Computed values

half-Heusler yttrium palladium bismuthide by DFT (PBE) (remark: without LO-TO splitting) -> highest optical phonon frequency at Γ 152 cm^-1
AlInO3 in R3c, #161, 10 GPa by GLLB-SC -> calculated bandgap energy 4.60 eV